BeCdS4Zn2 (R3m), neutral Zn antisite on the Be site, 32-atom cell, from the pure elements by PBEsol => ΔE_f 0.16 eV
C2GaMo2Ti (P6_3/mmc), neutral Ga antisite on the C site, 48-atom cell, from the pure elements by r²SCAN-L (remark: doubtful: it includes the strain energy of another functional's geometry) => ΔE_f 4.52 eV
AuMg3N (Pm-3m), neutral Au vacancy defect, 40-atom cell, from the pure elements by PET-OMat-S (machine-learned potential) => ΔE_f 1.86 eV
ordered In0.25Al0.75P (R3m), neutral P vacancy defect (site 1 of 4), 32-atom cell, from the pure elements by HSE06 (remark: doubtful: it includes the strain energy of another functional's geometry) => ΔE_f 2.62 eV
CdPb3Sn2Te6 (Pm), neutral Sn vacancy defect (site 1 of 2), 24-atom cell, from the pure elements by PBEsol => ΔE_f 1.20 eV
CaRuO4 (I41), neutral Ca vacancy, 24-atom cell, from the pure elements by HSE06 (remark: doubtful: it includes the strain energy of another functional's geometry) => ΔE_f 8.66 eV
Ca2RhPdN (P4/mmm), neutral Pd vacancy, 40-atom cell, from the pure elements by r²SCAN+SOC (remark: doubtful: it includes the strain energy of another functional's geometry) => ΔE_f 0.48 eV
CdPb2SnTe4 (P4mm), neutral Cd vacancy defect, 32-atom cell, from the pure elements by AM05 (remark: doubtful: it includes the strain energy of another functional's geometry) => ΔE_f 1.13 eV